Simulation summary

Calculations on a sheet of CaSnF2I2 with r2SCAN meta-GGA (remark: doubtful) yield a VBM depth below vacuum of 6.3 eV. With DFT (PBEsol), we obtain for a two-dimensional (2D) nanosheet of HfSSe (uniaxial strain εxx = +3.2%, x ∥ shortest lattice vector) (remark: doubtful) a VBM depth below vacuum of 5.7 eV. With WC, we obtain for tetragonal Ag2AlLi (space group P4/mmm, no. 123) a N(E) within ~0.2 eV of EF of 0.254 states/eV per atom and an avg. Fermi velocity vF of 12.14 10⁵ m/s. With MACE-MPA-0 (machine-learned potential), we obtain for rhombohedral AsKO2 (space group R-3m, no. 166) (remark: without LO-TO splitting) a highest Γ-point phonon frequency of 367 cm-1. Calculations on HfGeO4 (space group Pmmm) (at 5 GPa) with r2SCAN meta-GGA yield a directionally averaged hole effective mass (harmonic mean) of 1.915 mₑ. Calculations on hexagonal Co6Ge3Si3Zr (space group P-6m2, no. 187) with DFT (PBEsol) yield a mean atomic volume of 12 Å3/atom. With EAM (force field), we obtain for Cu2Al3 (space group Immm) (+1.6% uniaxial strain along [100]) a mean atomic volume of 13 Å3/atom. Calculations on hexagonal CoRu3 (space group P-6m2, no. 187) (biaxially strained by -1% in the (0001) plane) with DFT-LDA yield a calculated energy band gap of 0.0 eV.